First-principles data

bcc Fe(0 0 1) slab [Im3̄m, no. 229], 9.8 Å film
functional: PBEsol
near-Fermi-level density of states (DOS, window half-width ≈ 0.2 eV): 1.200 states/eV per atom
spin polarization ratio near the Fermi energy: -7.54 %
largest on-site spin moment: 2.876 μB

Cu₄Zn [I4/m, no. 87]
functional: PET-MAD-S 1.6 (machine-learned potential)
heat of formation: -0.07 eV/atom

CrN₂Zr [P4/mmm, no. 123]
functional: PBEsol
calculated VBM–CBM gap: 0.00 eV

ordered Sn₀.₂Si₀.₈C [P3m1, no. 156], neutral Si on the Sn site (Si_{Sn}), 40-atom cell
functional: GFN1-xTB (tight binding)
calculated maximum bandgap in the neighbourhood of the Fermi energy: 1.808 eV
calculated E_gap (HOMO-LUMO): 1.808 eV

MnSe₅Zn₄(112̄0) slab [R3m, no. 160], 6.1 Å film
functional: AM05
remark: doubtful: it includes the strain energy of another functional's geometry
surface energy: 0.46 J/m2

L12 Al₃Y [Pm3̄m, no. 221]
functional: PET-MAD-S 1.6 (machine-learned potential)
vL (polycrystal): 6.360 km s⁻¹
transverse wave speed cT in a polycrystalline solid: 4.018 km s⁻¹
Debye temperature from elastic constants: 491.6 K

W [Im-3m], neutral W interstitial, 32-atom cell, from the pure elements
functional: GFN1-xTB (tight binding)
formation enthalpy: 12.87 eV

BN, substitutional Si on the N site (Si_{N}) in a sheet, 1 in 16
functional: HSE06@PBE
remark: doubtful
valence band maximum below the vacuum level: 6.04 eV

ordered W₀.₅Mo₀.₅Te₂ [P6̄m2, no. 187], substitutional As on the Te site (As_{Te}) (next to 3 W), 1 in 16
functional: PET-MAD-S 1.6 (machine-learned potential)
remark: doubtful: it includes the strain energy of another functional's geometry
energy of substitution: 0.17 eV

ordered InSe₀.₅S₀.₅ [R3m, no. 160]
functional: PBE+D3(BJ)
remark: doubtful: the cell and its end members may not have kept one structure
excess enthalpy over a mechanical mixture of R3m InSe and R3m InS: 6.160 meV atom⁻¹

Cs₂O₈RbTa [I4̄2m, no. 121], substitutional N on the O site (N_{O}) (7-fold site), 1 in 16
functional: LDA
total magnetic moment per cell: 1 μB
largest on-site spin moment: 0.306 μB

tetragonal OSZr(1 0 0) slab, 3.6 Å film
functional: PBEsol0
valence band maximum below the vacuum level: 7.48 eV

MoNbS₈W₂ [Pmm2, no. 25], neutral Nb on the S site (Nb_{S}) (next to 2 Mo and 1 W), 24-atom cell
functional: r2SCAN+D3(BJ)
mean outward NN displacement Δr around the defect: -0.155 Å
maximum displacement of a host atom from its unrelaxed position: 0.239 Å

wurtzite AlAs [P63mc], (11-20) surface, 8.0 Å film
functional: PBEsol
surface energy: 0.73 J/m2

Al₂TaTi(1 1 0) slab [Pmmm, no. 47], 6.9 Å film
functional: r2SCAN
remark: doubtful: it includes the strain energy of another functional's geometry
surface energy: 1.97 J/m2

In4GaAs5 [R3m]
functional: PBEsol
lattice parameter a: 4.251 Å
unit cell dimension c: 52.06 Å

Ba2Zr7O16 [R-3], Ta substituting for Zr (6-fold site), 1 in 7
functional: PBEsol
energy of substitution: 2.44 eV

AsGa₂N [R3m, no. 160], neutral Cu interstitial (Cuᵢ), 28-atom cell, from the pure elements
functional: revPBE+D3(BJ)
remark: doubtful: it includes the strain energy of another functional's geometry
formation enthalpy: 1.23 eV

ordered ScGa₀.₅Al₀.₅O₃ [R3, no. 146], neutral vacant O site (Va_{O}) (site 2 of 2), 40-atom cell, from the pure elements
functional: r2SCAN+rVV10
formation enthalpy: 6.70 eV

Co₃NiSi₈ [Cmmm, no. 65], neutral vacant Si site (Va_{Si}) (next to 3 Co and 1 Ni), 24-atom cell
functional: PBEsol
near-Fermi-level density of states (DOS, window half-width ≈ 0.4 eV): 0.371 states/eV per atom

ordered Sc₀.₅Al₀.₂₅In₀.₂₅N [Pmmm, no. 47]
functional: MACE-MPA-0+D3(BJ) (machine-learned potential)
B0: 215 GPa

CuZr₂(0 0 1) slab [I4/mmm, no. 139], 11.0 Å film
functional: PBEsol
surface energy: 2.31 J/m2

O₄SiZr(1 1 0) slab [I4₁/amd, no. 141], 9.4 Å film
functional: HSE06@PBE
valence band maximum below the vacuum level: 9.10 eV

InPd₂Sr₂ [P1̄, no. 2]
functional: PBEsol
near-Fermi-level density of states (DOS, window half-width ≈ 0.4 eV): 0.468 states/eV per atom